DFT-LDA predicts that WC-type niobium(III) nitride (shear strain of +1.5% between the [11-20] and [1-100] directions) has a density of states within about 0.2 eV of the Fermi level of 0.127 states/eV per atom, an energy relative to the unstrained cell of 1.454 meV/atom and a shear stress of 2.990 GPa.
HSE12s+SOC gives tetragonal InPt2Y2 (P4/mbm) (+3% biaxial strain in (001), no Poisson relaxation) (remark: doubtful) a density of states within about 0.2 eV of the Fermi level of 0.439 states/eV per atom.
GGA-PBEsol gives tetragonal ordered LaSe0.8S0.2 (I4/mmm) a density of states within about 0.2 eV of the Fermi level of 0.617 states/eV per atom.
PET-OMat-S (machine-learned potential) gives Hf3ScGe4Sb4 (Fmm2) a volume of 21.2 Å³ per atom.
SOGGA11 predicts that rhombohedral BiGaIn4P4 (R3m) has a volume of 27.1 Å³ per atom.
optB88-vdW gives Ba2Mo3O8 (C2/m) a density of states within about 0.4 eV of the Fermi level of 0.425 states/eV per atom, a spin polarisation near the Fermi level of 42.11 % and a largest spin moment on one atom of 1.993 μB.
r²SCAN+D3(BJ) predicts that monoclinic C4HN5 (P2_1/c) (under 4 GPa) has a longest distance from C to its first shell of neighbours of 1.410 Å and a change in volume of -15.28 %.
GGA-PBEsol predicts that tetragonal Au2InZr3 (P4/mmm) (+1% strain applied along the [001] axis) has a volume of 19.7 Å³ per atom.
HSE06 hybrid DFT predicts that monoclinic AsLiSSe (Cm) has a lattice constant a of 5.416 Å, a lattice constant b of 5.313 Å, a lattice constant c of 5.678 Å, a density of 3.928 g/cm³, a mean distance to the nearest neighbour of 2.365 Å and a β of the conventional cell of 93.50 °.
MACE-MPA-0 (machine-learned potential) predicts that MnWB (P4/mbm) (on the lattice of MoWB) has a bulk modulus of 125 GPa.
SCAN0 gives rhombohedral Cd2HgS2Se (R3m) (at the lattice parameters of HgZn2S2Se) a theoretical smallest direct gap of 2.026 eV.
r2SCAN meta-GGA gives GaSc2N3 (Cmcm) (Cmcm order with 44% unlike pairs) a density of 4.409 g/cm³, a mean distance to the nearest neighbour of 2.035 Å, a lattice constant a of 3.551 Å, a lattice constant b of 19.00 Å and a lattice constant c of 4.503 Å.
HSE06 hybrid DFT gives HgBi2O4 (C2/m) (remark: doubtful) an electron effective mass of 0.89 electron masses.
r2SCAN meta-GGA gives orthorhombic As3GaIn5Sb3 (Pmm2) (remark: doubtful) an extinction coefficient at 589 nm of 1.200.
r²SCAN+rVV10 gives ZrPt2S2Se4 (Cm) an electron effective mass of 0.44 electron masses.
r2SCAN meta-GGA gives D019 GeMn3 a magnetic moment of 2.62 μB per atom. When GeMn3 (D0_22, I4/mmm) is measured, the saturation moment per atom is 0.23 μB (298 K, composition Mn3.4Ge).
r²SCAN+rVV10 predicts that monoclinic AsSc4SnTe2 (P2/m) has a formation energy of -1.29 eV per atom.
GGA-PBEsol gives rhombohedral ordered Hg0.5Zn0.5O (R-3m) (-2.4% biaxial strain in (10-10), no Poisson relaxation) an energy relative to the unstrained cell of 19.82 meV/atom and a mean in-plane stress, positive in tension of -9.806 GPa.
HSEsol predicts that L10 AuCu (P4/mmm) (+0.8% uniaxial strain along [110]) has a density of states within about 0.2 eV of the Fermi level of 0.244 states/eV per atom.
DFT-LDA predicts that monoclinic ordered NiGe0.5Si0.5 (P2_1) has a density of states within about 0.2 eV of the Fermi level of 0.380 states/eV per atom.
optB88-vdW predicts that cubic CdIr2Sc (Fm-3m) has a formation energy of -0.53 eV per atom.
r2SCAN meta-GGA gives tetragonal Ga2Hf3 (P4/mbm) an elastic constant C33 of 158.9 GPa, an elastic constant C44 of 108.8 GPa, a Poisson's ratio (Hill average) of 0.250, a longitudinal speed of sound in a polycrystal of 4.453 km/s, a transverse speed of sound in a polycrystal of 2.571 km/s and an elastic Debye temperature of 317.9 K.
PET-OMat-S (machine-learned potential) predicts that RuPt3 (Pm-3m) has a volume of 15.2 Å³ per atom.
MS-B86bl gives NpSi (P21/m) (+4.5% biaxial strain in the (100) plane, other dimensions held) a density of states within about 0.4 eV of the Fermi level of 2.271 states/eV per atom and a largest spin moment on one atom of 3.961 μB.